- (101) face of α-cristobalite (SiO₂) bearing 4.9 single silanols (≡Si–OH) per square nanometre, reaction O-AlEt(OH)* + H2O → O-Al(OH)2* + C2H6 (co-reactant's ligand exchange; following O-H* + AlEt3 → O-AlEt2* + C2H6 and then O-AlEt2* + H2O → O-AlEt(OH)* + C2H6; the grafted Al is bonded to one O and one OH of the surface), slab area 1.63 nm² per cell: HSE06-D3(BJ)//r2SCAN+rVV10 with a CCSD(T) cluster correction (remark: r2SCAN+rVV10 missed its lab check on barriers) activation barrier (from the adsorbed state) 1.56 eV, transition-state energy (relative to the separated reactants) 0.53 eV, reverse barrier (from the adsorbed products) 2.37 eV
- Ge(100)-(2×1), with one H on each dimer atom, etch step (*Ge)2Ge(OH)2 + H2O(g) + H2O(g) → (*Ge)Ge(OH)3 + *GeH + H2O(g) (H2O breaking the Ge-Ge back bond, with a second H2O as the proton's relay; once the site has reacted with 1 H2O), 1.28 nm² cell: RPBE//r2SCAN+rVV10 (remark: r2SCAN+rVV10 missed its lab check on barriers) activation barrier (from the adsorbed state) 2.36 eV, transition-state energy (relative to the separated reactants) 1.96 eV, reverse barrier (from the adsorbed products) 1.24 eV